Computed values

crystal & case & method & Pt-F distance (breaking bond) [Å] & Pt-F Mayer bond order (breaking bond) & H-O distance (breaking bond) [Å] & H-O Mayer bond order (breaking bond) & Pt-O distance (forming bond) [Å] & Pt-O Mayer bond order (forming bond) \\
\hline
Pt(CH3O)2F4 + CH3OH → Pt(CH3O)3F3 + HF protolysis transition state in the gas phase & along the triplet reaction coordinate & ωB97X-D3(BJ) & 2.75 & 0.14 & 1.75 & 0.04 & 2.85 & 0.08 \\